We ran PET-OMat-S+D3(BJ) (machine-learned potential) on P incorporated on the S sublattice (next to 3 Sn) in Mo2S5Se3Sn2 in Cm, monoclinic (on 1 of 15 sublattice sites) and found that its substitution energy is 1.1 eV.
We ran GGA-PBEsol on Al incorporated on the Ni sublattice in BiInNi in F-43m, cubic (on 1 of 8 sublattice sites) and found that its substitution energy is 0.8 eV.
When Bi incorporated on the Sn sublattice in Ca6O8Sn in Fm-3m, cubic (on 1 of 4 sublattice sites) is calculated with DFT-LDA (remark: doubtful: it includes the strain energy of another functional's geometry), the substitution energy is 2.9 eV.
When Sb incorporated on the Ti sublattice in O3SrTi in Imma, orthorhombic (on 1 of 6 sublattice sites) is calculated with GGA-PBEsol, the substitution energy is 6.2 eV.
When Ge substituting for Sb in SbFeO2F2 in C2/c (1 in 6) is calculated with r²SCAN+rVV10 (remark: doubtful: it includes the strain energy of another functional's geometry), the substitution energy is 1.1 eV.
When Ra incorporated on the Cs sublattice in As2CdCs2Sr in P-4m2, tetragonal (on 1 of 8 sublattice sites) is calculated with TM, the substitution energy is 0.0 eV.
When As incorporated on the Sn sublattice (site 6 of 7) in Ge2Si5Sn7 in Imm2, orthorhombic (on 1 of 14 sublattice sites) is calculated with GGA-PBEsol (remark: doubtful: it relaxed to a cell whose proportions differ from the given one's by over 8%), the substitution energy is 0.2 eV.
We ran MACE-MPA-0 (machine-learned potential) on Ni incorporated on the Au sublattice (site 2 of 2) in Au4S3Tl2 in Pmmn, orthorhombic (on 1 of 16 sublattice sites) and found that its substitution energy is 0.5 eV.